First-principles data

Formula, Symmetry, System, Theory, Remark, Lowest optical phonon at the zone centre (negative if imaginary) [cm⁻¹]
BaZn2Bi2, P-3m1, -, DFT-PBEsol, -, 25.79
La4SnPTe2, P2/m, -, SevenNet-0 (machine-learned potential), -, 46.26
Ta3AgAu2Zn6, Cmmm, -, DFT-PBEsol, -, 39.26
Dy2Pd3ZnSi4, P-4m2, -, MACE-MPA-0 (machine-learned potential), -, 62.23
LaCoIr, Imma, -, DFT-r2SCAN, -, 69.93
C2N2O6S2, C2/c, at 1.5 GPa, PET-OMat-S+D3(BJ) (machine-learned potential), -, 55.25
monoclinic benzene (C6H6), P21/c, -, HSE06+D3, -, 47.84
ordered Hg0.25Mg0.75S0.5Te0.5, R3m, -, MACE-MPA-0 (machine-learned potential), -, 21.51
W3Pt2Ni, P4/mmm, -, DFT-PBEsol, -, 78.43
Cu4HF3, Pm-3m, -, DFT-PBEsol, -, -356.6
CuV3O8, C2/m, -, SevenNet-l3i5 (machine-learned potential), -, -367.8
Mo2Ge3, C2/m, -, PET-OMat-S (machine-learned potential), -, 86.50
Sr2SnBi2, Immm, -, PET-OMAD-S (machine-learned potential), -, 49.71
InB6N4As3, Imm2, -, PET-OMat-S (machine-learned potential), -, 76.92
HfPt2SSe5, Cm, -, PET-OMAD-S+D3(BJ) (machine-learned potential), doubtful: it relaxed to a cell whose proportions differ from the given one's by over 8%, 44.17
TaCu3, Fm-3m, -, PET-OMAD-S (machine-learned potential), -, 153.2
CoPd3Ni3, R3m, -, SevenNet-0 (machine-learned potential), -, 39.35
Cu4Ag2Al9, C2/m, -, EAM (force field), -, 77.58
TiCo4Ge3, I4/mmm, -, DFT-PBEsol, -, 109.8
Mn3FeCo2Ni6, Pmm2, -, MACE-MPA-0 (machine-learned potential), -, 107.8
W2NiPt, Pmmm, -, MACE-MPA-0 (machine-learned potential), -, 66.92
CoPdS2, P-6m2, -, DFT-PBEsol, -, 88.25
Ag8SbP2, C2/m, -, DFT-PBEsol, -, 12.33
W2NbS5Te, P3m1, -, rVV10, -, 17.29
TaS2, -, 2D slab, CHGNet 0.3.0 (machine-learned potential), -, 86.07
Ca8InN4, R-3m, -, PET-OMat-S (machine-learned potential), -, 34.26
MgHf5, P-62m, -, MACE-MPA-0 (machine-learned potential), -, 64.02
Pd3Sb2, Ibam, -, DFT-PBEsol, -, 63.35
Ti4MoGa, P4/mcc, -, DFT-HSE06, -, -109.2
La2Pd2Au3, C2/m, -, PET-OMAD-S (machine-learned potential), -, 38.37
ordered Ag3OCl0.5Br0.5, Cmmm, -, WC, -, -54.49
Sn3SeTe2, P-3m1, -, DFT-PBEsol, -, 28.76